Calculated properties

Q: What does DFT (PBEsol) give for BaLaTi2O6 (space group P4/mmm)?
A: The formation energy per atom is -3.35 eV per atom.

Task: estimate the DFT (LDA) result for Hf4CO (space group Cmmm) (remark: doubtful: it includes the strain energy of another functional's geometry).
Answer: formation energy per atom -1.37 eV per atom

Task: estimate the DFT (PBEsol) result for Ag2S3 (space group Fdd2).
Answer: formation energy per atom 0.03 eV per atom

Task: estimate the MACE-MPA-0 (machine-learned potential) result for Zr6GeSb (space group Pm-3).
Answer: formation energy per atom -0.43 eV per atom

Q: What does MS0 give for TaWCo9Cu (space group R3m) (remark: doubtful: it includes the strain energy of another functional's geometry)?
A: The formation energy per atom is -0.08 eV per atom.

Q: What does DFT (LDA) give for In8Bi2AsP3 (space group Pm)?
A: The formation energy per atom is -0.05 eV per atom.

Task: estimate the MACE-MPA-0 (machine-learned potential) result for CaAg6Sn2 (space group P4/mmm).
Answer: formation energy per atom -0.14 eV per atom

Task: estimate the DFT (PBEsol) result for WMoRuNi (space group Pmm2).
Answer: formation energy per atom 0.04 eV per atom